amorphous indium-zinc oxide (5:1 In:Zn), In atom (bonded to 5 O at 2.11 to 2.23 Å), pristine structure from quench run 6 | r2SCAN with semicore states (remark: such values missed their lab check, which had only other elements; a learned potential made the glass) | ¹¹⁵In NMR quadrupolar coupling parameter C_Q -161 MHz